Calculations on ordered ZrTe₀.₅S₀.₅ (Pmc2₁) with DFT (r2SCAN) yield a mass per unit volume of 6.287 g cm⁻³, an average nearest-neighbor distance ⟨dNN⟩ of 2.659 angstrom, a lattice constant a of 3.614 angstrom, a unit cell dimension b of 7.282 angstrom, a c of 6.866 angstrom and an average nearest-neighbor distance around Te (CN = 6) of 2.947 angstrom.
With DFT-PBEsol, we obtain for AlIn₂GaS₂Se₄ (P1) a ΔEf of -0.62 eV/atom.
With DFT (r2SCAN), we obtain for zinc oxide (F-43m) (-2.4% strain applied along the [110] axis) a lowest ω_opt(Γ) (< 0 if imaginary) of 386.4 1/cm.
With rev-vdW-DF2, we obtain for TiSTe (P6₃mc) a mean density of states in a window of roughly ±0.2 eV centred on EF of 0.489 states/eV per atom.
Calculations on SrCu₃O₄ (Cmmm) (uniaxial [010] strain of -1.5%, laterally clamped) with PBEsol+DMFT yield a largest long-lived d-shell local moment in the paramagnetic state of 0.463 μB, a largest equal-time local magnetic moment of any d shell of 0.909 μB and a mass enhancement m*/m of 3.393.
With rev-vdW-DF2, we obtain for ordered BaS₀.₂₅Se₀.₇₅ (R-3m) a hole conductivity effective mass (directional harmonic mean) of 0.503 m_e.
With AM05, we obtain for Mg₂CdHg₄S₇ (R3m) (+1% (0001) biaxial strain) a strain energy per atom of 1.457 meV atom⁻¹ and an average in-plane stress (tensile positive) of 0.929 GPa.
With DFT-PBEsol, we obtain for Rh₂AgCu₃ (P4/mmm) (at the lattice parameters of Rh₂AgZn₃) a mean density of states in a window of roughly ±0.2 eV centred on EF of 1.055 states/eV per atom, a near-EF spin polarization of -16.20 %, a maximum site-projected spin moment of 0.578 μB, an orientationally averaged unscreened plasma frequency of 4.874 eV, an intraband plasma frequency ωp (E ∥ ab) of 5.017 eV and a c-axis Drude plasma frequency of 4.575 eV.
Calculations on Au3Si (I4/mcm) with PET-OMAD-S (machine-learned potential) yield a ΔEf of 0.06 eV/atom.
With DD-PBE0, we obtain for ScBiSbInO6 (R3) (at 6 GPa) a calculated direct gap Eg,dir of 4.211 eV.
With r²SCAN+rVV10, we obtain for Sn₂MoSiO₆ (R3) a lattice constant a of 5.004 angstrom, a c of 20.29 angstrom, a mass per unit volume of 5.180 g cm⁻³, an average nearest-neighbor distance ⟨dNN⟩ of 1.883 angstrom and an average nearest-neighbor distance around Sn (CN = 3) of 2.138 angstrom.
With DFT (r2SCAN), we obtain for Rh4NiIrAl6 (I4/mmm) an average volume per atom of 13.1 Å³/atom.
With PET-OMat-S (machine-learned potential), we obtain for HgZn₅S₃Se₃ (P3m1) a shear modulus (VRH average) of 26.63 GPa, an E_VRH of 69.26 GPa, a C11 of 97.91 GPa, a C12 of 38.47 GPa, a C13 of 34.28 GPa and a C33 of 111.3 GPa.
With DFT-PBEsol, we obtain for AgCu₂AsSe₄ (I-42m) an average volume per atom of 22.2 Å³/atom.
With DFT (r2SCAN), we obtain for Si₅C₃ (R3m) (-2% strain applied along the [0001] axis) a lattice constant a of 3.187 angstrom, a c of 33.58 angstrom, a mass per unit volume of 2.977 g cm⁻³, an average nearest-neighbor distance ⟨dNN⟩ of 1.878 angstrom, a min. C–1NN distance of 1.624 angstrom and a maximum first-shell C–neighbour separation r_max of 1.930 angstrom.
With AM05, we obtain for L10 AgPd (SL with (m, n) = (1, 1)) an average volume per atom of 15.5 Å³/atom.
As measured, Ag2Se (P212121) has a density of 8 g/cm³. Calculations on silver selenide (Cmcm) with DFT (r2SCAN) yield a mass per unit volume of 8.478 g cm⁻³, an average nearest-neighbor distance ⟨dNN⟩ of 2.848 angstrom, a lattice constant a of 3.980 angstrom, a unit cell dimension b of 13.65 angstrom, a c of 4.252 angstrom and a shortest Ag nearest-neighbor distance of 2.798 angstrom.
Calculations on LuBiO₄ (P2/c) with MGGAC yield a CBM effective mass of 0.30 m_e.
With DFT (r2SCAN), we obtain for RbInSnBr₆ (P312) a mass per unit volume of 3.757 g cm⁻³, an average nearest-neighbor distance ⟨dNN⟩ of 2.818 angstrom, a lattice constant a of 7.427 angstrom, a c of 7.386 angstrom and a ⟨d⟩ from the In site to its 6 NNs of 2.703 angstrom.
With DFT-PBEsol, we obtain for Mg₂Cd₄Se₅Te (P3m1) a bulk modulus B of 48 GPa.
With DFT-PBEsol, we obtain for FrLiCdTeSe (C222₁) a bulk modulus B of 22 GPa.
With DFT-PBEsol, we obtain for Sc₄S₇O (Cm) an average volume per atom of 18.0 Å³/atom.
Calculations on AgAuBi₂O₄ (C2/m) with SevenNet-0 (machine-learned potential) yield a ΔEf of -0.81 eV/atom.
Calculations on TiClI₃ (P6₃mc) (at 6 GPa) with optB88-vdW yield a calculated direct gap Eg,dir of 1.139 eV.